Compound & Symmetry & Case & Functional & Remark & Result \\
\hline
an adlayer of atomic C on Mo(111) & - & 1.2 nm² cell & RPBE//rev-vdW-DF2 & lies above a mixture of thinner and denser layers in rev-vdW-DF2 & mean formation energy per adsorbate (3.3 per nm², against CH4(g) and H2(g)) 1.47 eV \\
amorphous SiO2 with 4.1 OH per nm² & - & dichlorobis(cyclopentadienyl)hafnium adsorbed on a full inhibitor layer of acetic acid (bound by AcOH + OH* → C2H3O2* + H2O; 3.4 per nm²), less one molecule per cell,, 1.45 nm² cell & ωB97M-V//r²SCAN+rVV10 & not checked against measurements; one patch of a glass that a learned potential made; the slab has a lower form & molecular adsorption energy (negative if bound) -1.07 eV \\
oxidation of the Ge–Si bond in the SiGe cluster model Ge(OH)$_2$F-SiH$_3$ by HO$_2$⁻ in water & - & 3 further explicit waters, etchant at 1 mol/L, multistep oxidation & PBE0-D3(BJ)/SMD//B3LYP-D4 & this method missed its lab check; ωB97M-V's barriers for Ge and SiGe are far above those from measured etch rates & Gibbs energy barrier at 25 °C (largest rise from the reactants or any minimum reached first) 65.9 kJ/mol; log10 of the Eyring rate per bond in s⁻¹ (25 °C, 1 mol/L of etchant) 1.3 \\
In-Zn-O in the amorphous phase (In:Zn at. ratio 1:1) & - & Zn atom (bonded to 4 O; 2.25 Å from the defect) at an O vacancy holding one H (charge -1; as H on metal; the missing O was bonded to 4 In; nearest metals In at 1.9 Å, In at 2.1 Å, In at 2.3 Å, In at 2.6 Å and Zn at 3.1 Å) & LAK on r²SCAN geometries & such values missed their lab check; a learned potential made the glass; it may ionize in a larger cell; metals trap two of the electrons, and in HSE06 such forms are almost never as stable as charge +1 & quadrupole coupling C_Q of ⁶⁷Zn 16.2 MHz \\
SrBi$_3$ & Pm$\bar{3}$m, No. 221 & - & PBEsol + Boltzmann transport with electron-phonon scattering & the same calculation in r2SCAN missed its lab check on Hall coefficients for a constant mean free path; without dispersion, so weakly bound layers or chains may lie too far apart & ordinary weak-field Hall coefficient at 295 K (negative if electron-like) 2.09 ×10⁻¹⁰ m³/C; phonon-limited Hall mobility at 295 K 9.8 cm²/(V s) \\
a-SiCN:H with 21 at.% H (modeled as Si$_{46}$N$_{32}$C$_{26}$H$_{28}$) & - & reaction Si-H + HF → Si-F + H2 of one molecule with one Si-H bond, at one 1.49 Å bond picked for a low transition state, with the attacked Si bonded to 1 H, 1 N and 2 C, and the leaving H to 1 Si & PBE0-D3(BJ) on r²SCAN+rVV10 geometries & the glass is a bond-switching model; this glass's gap and easiest reactions may be those of defects & computed gap of the cell at Γ (before the molecule comes) 4.64 eV; computed gap of the cell at Γ (with the molecule beside it, before it reacts) 4.88 eV; computed gap of the cell at Γ (in the product) 4.92 eV \\
the gas-phase reaction CH3CH2CH3 → C2H5 + CH3 & - & - & PBE0-D3(BJ) & - & reaction enthalpy at 298 K 362.5 kJ/mol; reaction entropy at 298 K and 1 bar 182 J/(mol K) \\
surface reaction Mo(NH)Cl$_4$(ads) → MoNCl$_4$(ads) + H(ads) on the Mo/N-terminated (001) plane of β-Mo$_2$N & - & - & r²SCAN+rVV10//rev-vdW-DF2 & this method puts whole depositions too far uphill & reaction energy (each species adsorbed separately) 0.36 eV \\
CH$_3$C* dissociation into CH$_3$* and C* on Co(0001) & - & - & RPBE//rev-vdW-DF2 & - & activation barrier from the adsorbed reactant 1.95 eV \\
an adlayer of atomic Zn on Rh(111) & - & 1.01 nm² cell & rev-vdW-DF2 & not checked against measurements & mean adsorption energy per adsorbate (negative if bound) (1.0 per nm²) -1.69 eV; mean adsorption energy per adsorbate (negative if bound) (15.9 per nm²) -1.94 eV; mean adsorption energy per adsorbate (negative if bound) (18.9 per nm²) -1.62 eV \\
reaction Ir(Me-amd)* + H* → Ir* + HMe-amd* on Ir(111) & - & HMe-amd: N,N'-dimethylacetamidine, Me-amd: N,N'-dimethylacetamidinate & harmonic transition-state theory on optB88-vdW//rev-vdW-DF2 & the same calculation in rev-vdW-DF2 missed its lab check on barriers; the saddle is only one stage's, and another may be higher; DFT didn't follow the whole path & log10 of the forward rate constant in s⁻¹ (200 °C, per site at unit coverages) -2.5; log10 of the forward rate constant in s⁻¹ (300 °C, per site at unit coverages) -0.1; log10 of the forward rate constant in s⁻¹ (400 °C, per site at unit coverages) 1.6; log10 of the backward rate constant in s⁻¹ (300 °C, per site at unit coverages) 8.2 \\
amorphous InGaZnO4 of low density (4.75 g/cm³) & - & O atom (neighbours Ga at 1.83 Å (which has 4 O), Zn at 2.03 Å (4 O), In at 2.08 Å (4 O); 2.61 Å from the defect) at interstitial H (charge -1; as H on metal; nearest metals Zn at 1.7 Å, In at 2.1 Å, Zn at 2.9 Å, In at 2.9 Å and Ga at 3.3 Å) & HSE06 on r²SCAN geometries & such values missed their lab check; a learned potential made the glass; usually not the lowest form at this charge & quadrupole coupling C_Q of ¹⁷O 5.43 MHz; field-gradient asymmetry η 0.37 \\